Computed values

Formula, Symmetry, Method, Remark, Lowest zone-center optical phonon frequency (negative if imaginary) [cm^-1]
CNScTi, R3m, PET-OMAD-S (machine-learned potential), -, 221.2
GaAl4P5, I-4, PBE, -, 133.7
CsNa3O2, C2/m, MACE-MPA-0 (machine-learned potential), -, 20.90
C2Nb4PS, P-6m2, PET-OMAD-S (machine-learned potential), -, 99.95
CN4Nb3Ta2, I4/mmm, PBEsol, -, 62.56
BiSbSe2Te, R3m, PBE+D3(BJ), -, 50.21
Mo2N3Zr, Cmc2_1, MACE-MPA-0 (machine-learned potential), -, 97.69
Au2Cu5, C2/m, PET-OMat-S (machine-learned potential), -, 62.03
AsCoNiSb, P3m1, SevenNet-l3i5 (machine-learned potential), -, 91.09
GaInS3, C2/m, PET-OMAD-S (machine-learned potential), -, -63.43
Ni2CuAl, Pmm2, EAM (force field), doubtful: it relaxed to a cell whose proportions differ from the given one's by over 8%, 108.4
MoSeTe, R3m, LDA, -, 141.5
PbSSnTe, R3m, PBE, -, 25.54
CoFeNi, P2/m, EAM (force field), -, 97.62
In3Ga2PAs4, Imm2, PBE, -, 44.09
GeSb2Se2Te2, R-3m, PBEsol, -, 30.22